LAK on r2SCAN geometries predicts that a Zn atom (bonded to 4 O; 3.85 Å from the defect) at an O vacancy (charge +2; the missing O was bonded to 2 Ga and 1 Zn; nearest metals Ga at 1.9 Å, Zn at 2.2 Å, Zn at 3.3 Å, Zn at 3.5 Å and Zn at 3.5 Å) in amorphous gallium-zinc oxide (1:5 Ga:Zn) (remark: such values missed their lab check; a learned potential made the glass; includes a lasting rearrangement of the glass) has a C_Q (e²qQ/h) of ⁶⁷Zn of 30.6 MHz.